Computed values

## CH$_{3}$CH$_{2}$CH$_{3}$ adsorbed on Al-terminated theta-CuAl$_{2}$(001)
rev-vdW-DF2 results
remark: this method missed its lab check on binding energies
harmonic Gibbs free energy of adsorption at 10 Pa and 200 °C: 0.78 eV
harmonic Gibbs free energy of adsorption at 10 Pa and 300 °C: 0.99 eV
harmonic Gibbs free energy of adsorption at 10 Pa and 400 °C: 1.20 eV

## gaseous HfO(OH), name: hydroxooxohafnium
ωB97X-D3(BJ) results
stockholder (Hirshfeld) charge on Hf: 0.72 e
Hirshfeld charge of the lone O atom attached to the central Hf atom: -0.51 e
Hirshfeld (stockholder) charge of coordinated OH: -0.21 e
net Hirshfeld spin population at the Hf site: 0.98
unpaired spin population on the terminal O of the central Hf from Hirshfeld analysis: 0.00
Hirshfeld spin on the coordinated OH group: 0.01